Simulation summary

DFT (r2SCAN) gives tetragonal ZrGeO$_{4}$ (I4$_{1}$/amd) (T = 600 K) a frequency at 50% cumulative lattice thermal conductivity of 99 cm-1 and a frequency at 90% cumulative lattice thermal conductivity of 273 cm-1.